Computed values

In6Se5S, sheet, +1% uniaxial strain along a shortest lattice vector by DFT (PBEsol) => mean electron mass 0.18 m_e
β-quartz silica, at 4 gigapascals by r2SCAN meta-GGA (remark: doubtful) => hole mass (harmonic mean over directions) 3.000 m_e